DFT results

We ran r2SCAN meta-GGA on Ti3GeN2 [P63/mmc] and found that its minimum over directions of the phonon-limited resistivity ρ at 300 K (r2SCAN, with SOC correction if any) is 41.05 μΩ-cm.

We ran r2SCAN+U on CaAl2P2O8F2 [C2] and found that its mass per unit volume is 3.25 g/cc and its energy relative to the most stable decomposition products is 13 meV atom⁻¹.